r²SCAN run on BaLi2AlS4 (space group I222) finished: average DOS within approximately ±0.2 eV of the Fermi level = 1.023 states/eV per atom
optB88-vdW run on WTiS2Se2 (space group P-6m2) finished: formation energy from the elements = -0.96 eV per atom